Simulation summary

Within r2SCAN+rVV10 with HSE06 band edges, P63/mmc Ti2AlC(0001) on P-3m1 La2O2S(0001) (remark: this method failed a lab check: a barrier's change between two metals on one substrate) is found to have an n-SBH of 0.505 eV and a p-SBH of 3.58 eV.

Within r2SCAN+rVV10 with HSE06 band edges, Fm-3m Au(111) on I41/amd GdVO4(110) (remark: this method failed a lab check: a barrier's change between two metals on one substrate; 4f levels left out) is found to have an n-SBH of 0.683 eV and a p-SBH of 3.78 eV.

the nickel(001)/alumina(11−20) (corundum structure) interface was studied in r2SCAN+rVV10 with HSE06 band edges, where its n-SBH equals 3.43 eV. Measurements on Ni on Al2O3 (amorphous) find a Schottky barrier for electrons of 2.9 eV (film, ALD oxide, Ni/Al2O3/Ni diodes, Fowler-Nordheim tunnelling).

I4/mmm Pt2Si(112) on I41/amd TaBO4(100) was studied in r2SCAN+rVV10 with HSE06 band edges (remark: this method failed a lab check: a barrier's change between two metals on one substrate), where its n-SBH equals 1.41 eV and its p-SBH equals 3.88 eV.

Within r2SCAN+rVV10 with HSE06 band edges, scandium dodecaboride (100)/potassium triselenide (010) (remark: this method failed a lab check: a barrier's change between two metals on one substrate) is found to have an n-SBH of 0.121 eV and a p-SBH of 1.36 eV.

Within r2SCAN+rVV10 with HSE06 band edges, Ta4N5(001)/sodium fluoride (100) (remark: this method failed a lab check: a barrier's change between two metals on one substrate) is found to have an n-SBH of 1.08 eV and a p-SBH of 7.75 eV.

the interface between potassium and boron arsenide (001) was studied in r2SCAN with HSE06 band edges (remark: this method failed a lab check: a barrier's change between two contacts on one III–V crystal; this method failed a lab check: a barrier's change between two nitrides or other such compounds on Si or Ge), where its n-SBH equals 1.70 eV and its p-SBH equals 0.0599 eV.

Co2MnSi(110)/boron subarsenide (01-12) was studied in r2SCAN+rVV10 with HSE06 band edges (remark: this method failed a lab check: a barrier's change between two metals on one substrate), where its n-SBH equals 1.33 eV and its p-SBH equals 2.06 eV.